DFT results

Calculations on Ta3Ru3AgAl [Pmm2, #25] with r²SCAN yield a formation energy per atom of -0.07 eV per atom.
Calculations on FeSc2Si2 [P4/mbm, #127] with r²SCAN (remark: doubtful) yield a formation energy per atom of -0.65 eV per atom.
With RPA@r2SCAN, we obtain for TiTa2Mo [Fm-3m, #225] a formation energy per atom of -0.02 eV per atom.
With TM, we obtain for Si3NbHf2N6 [P3m1] (remark: doubtful: it includes the strain energy of another functional's geometry) a formation energy per atom of -0.82 eV per atom.
Calculations on AuIn4 [I4_1/a, #88] with r²SCAN yield a formation energy per atom of -0.15 eV per atom.
Calculations on ZrTi5AlSb2 [Amm2] with PET-OMAD-S (machine-learned potential) yield a formation energy per atom of -0.41 eV per atom.
With MACE-MPA-0 (machine-learned potential), we obtain for Ga2Al4P3As3 [Cm, #8] a formation energy per atom of -0.50 eV per atom.
With SevenNet-l3i5 (machine-learned potential), we obtain for ZnInGaO4 [Imma, #74] a formation energy per atom of -1.62 eV per atom.
With SevenNet-l3i5 (machine-learned potential), we obtain for Zr2V2C3N [R-3m, #166] a formation energy per atom of -0.69 eV per atom.
Calculations on Al5PBi2Sb2 [I-4m2, #119] with r²SCAN yield a formation energy per atom of -0.19 eV per atom.
With r²SCAN, we obtain for Rb2Na2Cu2SbP [Pm] a formation energy per atom of -0.40 eV per atom.
With LDA, we obtain for InGaAl4Sb4P2 [Cm, #8] a formation energy per atom of -0.20 eV per atom.